Calculated properties

Within DD-r²SCAN, the F-C pair (F_i–C_Si) in 4H-SiC (h configuration on the Si sublattice, M(q = 0) = 1 μ_B, M(q = -1) = 0 μ_B, with the q = -1 state metastable) (remark: one charge is never the lowest (negative U); the pair isn't bound at some charges; from an extrapolated curve; such barriers missed their lab check, and real ones can be far lower) is found to have a classical hole capture barrier at charge -1 from the configuration coordinate diagram of 0.82 eV. A Ni substitutional on In in cubic InP (F-43m) (total magnetic moment 3 μB for q = 0 and 2 μB for q = -1) was studied in DD-r²SCAN (remark: from an extrapolated curve; such barriers missed their lab check, and real ones can be far lower), where its classical electron capture barrier at charge 0 from the configuration coordinate diagram equals 1.16 eV and its classical hole capture barrier at charge -1 from the configuration coordinate diagram equals 0.06 eV. Within HISS, C on N's site next to interstitial H in β-Si3N4 (P63/m) (on the N site with 3 Si neighbours at a mean 1.74 Å, net spin 1 μB at charge -1 and 0 μB at charge -2, in a metastable form at charge -2) (remark: one charge is never the lowest (negative U); the pair isn't bound at some charges; such barriers missed their lab check, and real ones can be far lower) is found to have a classical electron capture barrier at charge -1 from the configuration coordinate diagram of 0.24 eV and a non-radiative electron-capture barrier by Marcus theory, starting from charge state -1 of 0.22 eV. The Pt-As pair (Pt_Si–As_Si) in diamond cubic Si (total magnetic moment 1 μB for q = 0 and 2 μB for q = -1) was studied in HISS (remark: the spin is unsure; such barriers missed their lab check, and real ones can be far lower), where its classical electron capture barrier at charge 0 from the configuration coordinate diagram equals 0.02 eV, its non-radiative electron-capture barrier by Marcus theory, starting from charge state 0 equals 0.02 eV and its Marcus hole-capture barrier, q = -1 equals 1.97 eV. The Lu-Lu pair (Lu_Hf–Lu_Hf) in monoclinic HfO2 (spin magnetic moments of 1 and 0 μB in charge states -1 and -2, respectively, metastable in charge state -1) was studied in r²SCAN (remark: one charge is never the lowest (negative U); the pair isn't bound at some charges; the host also self-traps holes; from an extrapolated curve; such barriers missed their lab check, and real ones can be far lower), where its classical hole capture barrier at charge -2 from the configuration coordinate diagram equals 0.00 eV and its Marcus hole-capture barrier, q = -2 equals 0.00 eV. Within HISS, C on O's site next to interstitial H in HfZrO4 (Pc) (on the O site with 2 Hf + 2 Zr neighbours at a mean 2.19 Å, net spin 1 μB at charge -2 and 0 μB at charge -3, in a metastable form at charge -2) (remark: one charge is never the lowest (negative U); such barriers missed their lab check, and real ones can be far lower) is found to have a classical electron capture barrier at charge -2 from the configuration coordinate diagram of 0.77 eV and a non-radiative electron-capture barrier by Marcus theory, starting from charge state -2 of 0.77 eV. Within r²SCAN, the Al self-interstitial in 2H-AlN (spin magnetic moments of 1 and 0 μB in charge states 0 and -1, respectively, metastable in charge state -1) (remark: such barriers missed their lab check, and real ones can be far lower) is found to have a classical electron capture barrier at charge 0 from the configuration coordinate diagram of 0.13 eV and a non-radiative electron-capture barrier by Marcus theory, starting from charge state 0 of 0.13 eV. Cr on Ti's site in anatase TiO2 (I41/amd) (net spin 1 μB at charge +3 and 2 μB at charge +2) was studied in r²SCAN (remark: the same atoms are lower as another defect; the spin is unsure; a lower electronic state was found; the carrier changes its orbital on the way; from an extrapolated curve; such barriers missed their lab check, and real ones can be far lower), where its classical electron capture barrier at charge +3 from the configuration coordinate diagram equals 0.35 eV. A missing Mg atom in cubic MgO (Fm-3m) (total magnetic moment 4 μB for q = +2 and 3 μB for q = +1) was studied in r²SCAN (remark: the spin is unsure; one charge would lose its carrier to a band; depends on the cell's size; such barriers missed their lab check, and real ones can be far lower), where its classical hole capture barrier at charge +1 from the configuration coordinate diagram equals 0.37 eV and its Marcus hole-capture barrier, q = +1 equals 0.37 eV. The Cd-Ca pair (Cd_Ga–Ca_Ga) in wurtzite GaN (P63mc) (total magnetic moment 0 μB for q = 0 and 1 μB for q = -1) was studied in HISS (remark: the spin is unsure; may be a broken-symmetry spin state; from an extrapolated curve; such barriers missed their lab check, and real ones can be far lower), where its classical hole capture barrier at charge -1 from the configuration coordinate diagram equals 0.00 eV. Within HISS, the vacancy-Y pair (v_O–Y_Al) in corundum (Al2O3) (spin magnetic moments of 0 and 1 μB in charge states +2 and +1, respectively, metastable in charge state +2) (remark: such barriers missed their lab check, and real ones can be far lower) is found to have a classical hole capture barrier at charge +1 from the configuration coordinate diagram of 1.10 eV and a Marcus hole-capture barrier, q = +1 of 1.04 eV. Within DD-r²SCAN, Ga on In's site next to a vacancy of In in bixbyite In2O3 (Ia-3) (on the In site with 6 O neighbours at a mean 2.19 Å and the In site with 6 O neighbours at a mean 2.19 Å, net spin 2 μB at charge +1 and 1 μB at charge 0) (remark: the same atoms are lower as another defect; the host also self-traps holes; from an extrapolated curve; such barriers missed their lab check, and real ones can be far lower) is found to have a classical hole capture barrier at charge 0 from the configuration coordinate diagram of 0.04 eV. Within HSE06, interstitial N in monoclinic ZrO2 (P21/c) (net spin 1 μB at charge 0 and 0 μB at charge -1, in a metastable form at charge 0) (remark: one charge is never the lowest (negative U); such barriers missed their lab check, and real ones can be far lower) is found to have a classical electron capture barrier at charge 0 from the configuration coordinate diagram of 0.38 eV and a non-radiative electron-capture barrier by Marcus theory, starting from charge state 0 of 0.27 eV. Within HSE06, Ga on Si's site next to interstitial H in zinc-blende SiGe (F-43m) (an ordered alloy, net spin 1 μB at charge -1 and 0 μB at charge -2, in a metastable form at charge -1) (remark: one charge is never the lowest (negative U); the pair isn't bound at some charges; depends on the cell's size; such barriers missed their lab check, and real ones can be far lower) is found to have a classical electron capture barrier at charge -1 from the configuration coordinate diagram of 0.38 eV, a non-radiative electron-capture barrier by Marcus theory, starting from charge state -1 of 0.62 eV and a Marcus hole-capture barrier, q = -2 of 0.28 eV. Within HISS, the N-Li pair (N_O–Li_Zn) in monoclinic InGaZnO4 (P2/m) (cation-ordered structure, O site coordinated by 2 Ga + 2 Zn, average distance 1.99 Å, total magnetic moment 1 μB for q = +3 and 2 μB for q = +2, metastable configuration for q = +2) (remark: one charge is never the lowest (negative U); from an extrapolated curve; such barriers missed their lab check, and real ones can be far lower) is found to have a classical electron capture barrier at charge +3 from the configuration coordinate diagram of 0.06 eV, a non-radiative electron-capture barrier by Marcus theory, starting from charge state +3 of 0.07 eV and a Marcus hole-capture barrier, q = +2 of 0.40 eV. A Cr substitutional on Ge in rutile GeO2 (P42/mnm) (total magnetic moment 1 μB for q = +1 and 2 μB for q = 0) was studied in HISS (remark: a lower electronic state was found; such barriers missed their lab check, and real ones can be far lower), where its classical hole capture barrier at charge 0 from the configuration coordinate diagram equals 0.13 eV and its Marcus hole-capture barrier, q = 0 equals 0.13 eV. The Li-N pair (Li_i–N_O) in alpha-quartz SiO2 (spin magnetic moments of 1 and 0 μB in charge states -1 and -2, respectively, metastable in charge state -2) was studied in DD-r²SCAN (remark: one charge is never the lowest (negative U); the pair isn't bound at some charges; such barriers missed their lab check, and real ones can be far lower), where its classical electron capture barrier at charge -1 from the configuration coordinate diagram equals 0.21 eV and its non-radiative electron-capture barrier by Marcus theory, starting from charge state -1 equals 0.12 eV. P on O's site in wurtzite ZnO (P63mc) (net spin 1 μB at charge 0 and 0 μB at charge -1) was studied in r²SCAN (remark: such barriers missed their lab check, and real ones can be far lower), where its classical electron capture barrier at charge 0 from the configuration coordinate diagram equals 0.03 eV, its non-radiative electron-capture barrier by Marcus theory, starting from charge state 0 equals 0.03 eV and its Marcus hole-capture barrier, q = -1 equals 0.11 eV. Within HSE06, a Ti substitutional on La in hexagonal La2O3 (total magnetic moment 0 μB for q = +1 and 1 μB for q = 0) (remark: the host also self-traps holes; such barriers missed their lab check, and real ones can be far lower) is found to have a classical hole capture barrier at charge 0 from the configuration coordinate diagram of 1.37 eV. An Os substitutional on Ti in antiferrodistortive SrTiO3 (total magnetic moment 3 μB for q = +1 and 2 μB for q = 0) was studied in DD-r²SCAN (remark: the carrier changes its orbital on the way; depends on the cell's size; may include a distortion of the host itself; from an extrapolated curve; such barriers missed their lab check, and real ones can be far lower), where its classical electron capture barrier at charge +1 from the configuration coordinate diagram equals 0.00 eV. Within HISS, O on the N site in orthorhombic Si2N2O (Cmc21) (total magnetic moment 0 μB for q = +1 and 1 μB for q = 0) (remark: one charge is never the lowest (negative U); one vibration describes it poorly; from an extrapolated curve; such barriers missed their lab check, and real ones can be far lower) is found to have a classical electron capture barrier at charge +1 from the configuration coordinate diagram of 0.26 eV, a non-radiative electron-capture barrier by Marcus theory, starting from charge state +1 of 0.08 eV and a Marcus hole-capture barrier, q = 0 of 0.32 eV. C on O's site next to a vacancy of O in beta-Ga2O3 (C2/m) (on the O site with 4 Ga neighbours at a mean 2.01 Å and the O site with 3 Ga neighbours at a mean 1.87 Å, net spin 1 μB at charge +3 and 0 μB at charge +2) was studied in HISS (remark: one charge is never the lowest (negative U); the pair isn't bound at some charges; the host also self-traps holes; from an extrapolated curve; such barriers missed their lab check, and real ones can be far lower), where its classical hole capture barrier at charge +2 from the configuration coordinate diagram equals 0.05 eV. A Mn substitutional on Y in cubic Y2O3 (Y site surrounded by 6 O atoms averaging 2.28 Å away, m_tot(q = +1) = 3 μB, m_tot(q = 0) = 4 μB) was studied in HSE06 (remark: from an extrapolated curve; such barriers missed their lab check, and real ones can be far lower), where its classical electron capture barrier at charge +1 from the configuration coordinate diagram equals 1.03 eV. Within DD-r²SCAN, a Nb substitutional on Ga in zinc-blende GaAs (total magnetic moment 1 μB for q = +1 and 2 μB for q = 0) (remark: such barriers missed their lab check, and real ones can be far lower) is found to have a classical electron capture barrier at charge +1 from the configuration coordinate diagram of 2.42 eV, a non-radiative electron-capture barrier by Marcus theory, starting from charge state +1 of 2.47 eV, a classical hole capture barrier at charge 0 from the configuration coordinate diagram of 0.05 eV and a Marcus hole-capture barrier, q = 0 of 0.05 eV. The P-C pair (P_Ge–C_Ge) in diamond-cubic Ge (total magnetic moment 1 μB for q = 0 and 0 μB for q = -1) was studied in HSE06 (remark: the pair isn't bound at some charges; from an extrapolated curve; such barriers missed their lab check, and real ones can be far lower), where its classical electron capture barrier at charge 0 from the configuration coordinate diagram equals 0.01 eV.